Within PBEsol on HSE06 geometries, Be on Si's site next to F on C's site in 4H-SiC (P63mc) (4H polytype, charge 0, spin 1/2, on the hexagonal site of Si and the quasi-cubic site of C, about C1 symmetry, nucleus: C with 4 Si at 1.88 to 1.89 Å, 4.6 Å from the atom with the most spin) (remark: this charge is never the stable one) is found to have an isotropic HFCC for ¹³C of 17.7 MHz, a ¹³C anisotropic hyperfine parameter b (A∥ = a + 2b) of 1.34 MHz and a N↑ − N↓ in the atom's Voronoi cell of 0.015 electrons.
Within PBEsol on HSE06 geometries, Be on C's site next to a vacancy of C in C (Fd-3m) (charge +1, spin 1/2, about Cs symmetry, nucleus: C with 3 C at 1.50 to 1.51 Å and 1 Be at 2.03 Å, with the most spin) (remark: may not be the lowest state of this charge) is found to have an isotropic HFCC for ¹³C of 45.3 MHz, a ¹³C anisotropic hyperfine parameter b (A∥ = a + 2b) of 21.0 MHz and a N↑ − N↓ in the atom's Voronoi cell of 0.188 electrons.